amorphous gallium zinc oxide with an atomic Ga:Zn ratio of 5:1, Ga atom (neighbours O at 1.88, 1.91, 1.95, 1.96 and 1.98 Å; nearest metal Ga at 2.71 Å), defect-free, quenched sample 3; LAK ΔSCF on r2SCAN geometries (remark: not checked against measurements; a learned potential made the glass); core-level Ga 2p binding-energy shift (relative to its element's mean in the defect-free film): -0.18 eV
amorphous Ga₂O₃, Ga atom (neighbours O at 1.89, 1.91, 1.91, 1.96 and 2.05 Å; nearest metal Ga at 2.86 Å; 2.16 Å from the defect) at an O vacancy (charge +2; the missing O was bonded to 4 Ga; nearest metals Ga at 2.1 Å, Ga at 2.2 Å, Ga at 2.3 Å, Ga at 2.5 Å and Ga at 3.4 Å); HSE06 ΔSCF on r2SCAN geometries (remark: not checked against measurements; a learned potential made the glass; without the cell's charged background, about 0.2 eV higher per unit of positive charge); core-level Ga 2p binding-energy shift (relative to its element's mean in the defect-free film): 0.58 eV
amorphous gallium zinc oxide with an atomic Ga:Zn ratio of 1:2, Ga atom (neighbours O at 1.82, 1.85 and 1.89 Å; H at 1.55 Å; nearest metal Zn at 2.97 Å; 1.55 Å from the defect) at an O vacancy holding two H (charge 0; as two H on metals; the missing O was bonded to 2 Ga and 1 Zn; nearest metals Zn at 1.7 Å, Ga at 2.3 Å, Ga at 2.3 Å, Zn at 3.4 Å and Ga at 3.4 Å); HSE06 ΔSCF on r2SCAN geometries (remark: not checked against measurements; a learned potential made the glass); core-level Ga 2p binding-energy shift (relative to its element's mean in the defect-free film): 0.07 eV
amorphous gallium zinc oxide with an atomic Ga:Zn ratio of 2:1, Ga atom (with a share of the trapped electrons; neighbours O at 1.91, 1.93 and 1.94 Å; nearest metal Ga at 2.65 Å; 1.49 Å from the defect) at an O vacancy (charge 0; the missing O was bonded to 2 Ga and 1 Zn; nearest metals Ga at 1.4 Å, Ga at 1.5 Å, Zn at 2.1 Å, Zn at 3.1 Å and Ga at 3.1 Å); r2SCAN ΔSCF (remark: not checked against measurements; a learned potential made the glass); core-level Ga 2p binding-energy shift (relative to its element's mean in the defect-free film): -0.06 eV
all-amorphous SiO₂-on-InGaZnO₄ stack, Ga atom (bonded to 4 O at 1.81 to 2.00 Å; 2.6 Å from the defect's centre; 4.6 Å into the amorphous InGaZnO4 from the interface) at a Ga vacancy with added 2 H (charge +1; 2.1 Å into the amorphous InGaZnO4 from the interface) in a stack; HSE06 ΔSCF (remark: atoms' shifts narrowly missed their lab check; one small model of the interface; includes a wider rearrangement of the stack; an unsure alignment; atoms move off their sites); core-level Ga 2p binding-energy shift (relative to the same atom without the defect): 0.99 eV
all-amorphous HfO₂-on-InGaZn₄O₇ stack, Ga atom (bonded to 3 O at 1.84 to 1.97 Å; 1.5 Å from the defect's centre; 3.8 Å into the amorphous InGaZn4O7 from the interface) at an O vacancy (charge 0; 2.7 Å into the amorphous InGaZn4O7 from the interface) in a stack; PBEsol ΔSCF on HSE06 geometries (remark: atoms' shifts narrowly missed their lab check; one small model of the interface); core-level Ga 2p binding-energy shift (relative to the same atom without the defect): -0.25 eV; initial-state part of the Ga 2p shift (relative to the same atom without the defect): 0.45 eV; final-state (screening) part of the Ga 2p shift (relative to the same atom without the defect): -0.70 eV
amorphous indium gallium oxide with an atomic In:Ga ratio of 1:1, Ga atom (neighbours O at 1.80, 1.83, 1.84 and 2.00 Å; nearest metal Ga at 2.77 Å; 2.45 Å from the defect) at an O vacancy (charge +2; the missing O was bonded to 1 In and 2 Ga; nearest metals In at 2.2 Å, Ga at 2.4 Å, Ga at 2.8 Å, In at 2.9 Å and In at 3.4 Å); HSE06 ΔSCF on r2SCAN geometries (remark: not checked against measurements; a learned potential made the glass; includes a lasting rearrangement of the glass; without the cell's charged background, about 0.2 eV higher per unit of positive charge); core-level Ga 2p binding-energy shift (relative to its element's mean in the defect-free film): 0.51 eV
amorphous oxide with a metal composition of In:Ga:Zn = 10:1:1, Ga atom (neighbours O at 1.80, 1.82, 1.84 and 1.94 Å; nearest metal In at 3.01 Å; 2.23 Å from the defect) at an O vacancy (charge +2; the missing O was bonded to 3 In and 1 Ga; nearest metals Ga at 2.2 Å, In at 2.3 Å, In at 2.8 Å and Ga at 3.9 Å); r2SCAN ΔSCF (remark: not checked against measurements; a learned potential made the glass; includes a lasting rearrangement of the glass; without the cell's charged background, about 0.2 eV higher per unit of positive charge); core-level Ga 2p binding-energy shift (relative to its element's mean in the defect-free film): 0.38 eV
amorphous indium gallium oxide with an atomic In:Ga ratio of 1:5, Ga atom (with a share of the trapped electrons; neighbours O at 1.88, 1.88 and 1.93 Å; nearest metal Ga at 2.47 Å; 1.5 Å from the defect) at an O vacancy with one H 2.8 Å away (charge -1; as H on metal; the missing O was bonded to 3 Ga; the metals nearest to the vacant site are Ga at 1.5 Å, Ga at 1.7 Å, Ga at 2.2 Å, Ga at 3.2 Å and Ga at 3.3 Å); LAK ΔSCF on r2SCAN geometries (remark: not checked against measurements; a learned potential made the glass; metals trap two of the electrons, and in HSE06 such forms are almost never as stable as charge +1; without the cell's charged background, about 0.2 eV higher per unit of positive charge); core-level Ga 2p binding-energy shift (relative to its element's mean in the defect-free film): -0.54 eV
amorphous In-Ga oxide (In:Ga = 1:2), Ga atom (neighbours O at 1.92, 1.94, 2.00 and 2.01 Å; H at 1.56 Å; nearest metal Ga at 2.89 Å; 1.56 Å from the defect) at interstitial H (charge -1; as H on metal; nearest metals Ga at 1.6 Å, In at 2.5 Å, Ga at 2.7 Å, Ga at 2.8 Å and In at 3.5 Å); r2SCAN ΔSCF (remark: not checked against measurements; a learned potential made the glass; usually not the lowest form at this charge; includes a lasting rearrangement of the glass; without the cell's charged background, about 0.2 eV higher per unit of positive charge); core-level Ga 2p binding-energy shift (relative to its element's mean in the defect-free film): -0.47 eV
a-InGaZnO₄ obtained at a quenching rate of 3 K ps⁻¹, Ga atom (with a share of the trapped electrons; neighbours O at 1.84, 1.96 and 1.97 Å; nearest metal Zn at 2.44 Å; 1.64 Å from the defect) at an O vacancy holding one H (charge -1; as H on metal; the missing O was bonded to 2 Ga and 2 Zn; nearest metals Ga at 1.6 Å, Zn at 1.7 Å, Zn at 2.0 Å, Ga at 2.5 Å and Zn at 3.4 Å); r2SCAN ΔSCF (remark: not checked against measurements; a learned potential made the glass; it may ionize in a larger cell; metals trap two of the electrons, and in HSE06 such forms are almost never as stable as charge +1; without the cell's charged background, about 0.2 eV higher per unit of positive charge); core-level Ga 2p binding-energy shift (relative to its element's mean in the defect-free film): -0.75 eV
amorphous Ga-Zn oxide (Ga:Zn = 1:1), Ga atom (with a share of the trapped electrons; neighbours O at 1.87, 1.92 and 1.94 Å; nearest metal Ga at 2.46 Å; 4.96 Å from the defect) at interstitial H (charge -1; as a hydroxyl; nearest metals Zn at 2.4 Å, Zn at 2.5 Å, Ga at 2.6 Å, Ga at 2.8 Å and Zn at 3.0 Å); LAK ΔSCF on r2SCAN geometries (remark: not checked against measurements; a learned potential made the glass; metals trap two of the electrons; includes a lasting rearrangement of the glass; without the cell's charged background, about 0.2 eV higher per unit of positive charge); core-level Ga 2p binding-energy shift (relative to its element's mean in the defect-free film): -0.51 eV